First-principles data

Q: What does rev-vdW-DF2//r2SCAN+rVV10 give for Al(NMe2)3 adsorbed on Si(100)-(2×1), with one Cl on each dimer atom (coverage 0.85 per nm², intact) (remark: not checked against measurements; the gap nearly closes, so it's sensitive to the cell and method; counts from the monomer, though the vapour can be largely dimers; at best metastable, as a reacted form is lower in r2SCAN+rVV10)?
A: The adsorption energy E_ads (negative = exothermic) is -0.54 eV.

Task: estimate the HSE06-D3(BJ)//r2SCAN+rVV10 result for the etch step (*O)3SiBr + HF(g) → (*O)3SiF + HBr(g) (HF replacing Br) on α-cristobalite SiO2(101) surface with 4.9 single silanols/nm² (1.63 nm² cell).
Answer: calculated HOMO–LUMO gap of the thin slab before the step, including surface states 7.19 eV, HOMO level of the slab before the etch step (E_vac = 0) -8.63 eV, LUMO level of the slab before the etch step (E_vac = 0) -1.44 eV, calculated electronic band gap of the thin slab in the transition structure, with surface states included 6.54 eV, calculated band gap Eg of the thin slab after reaction (surface states included, any gas-phase product removed) 7.75 eV and E_HOMO − E_vac of the slab (after the step, any gaseous product desorbed) -9.14 eV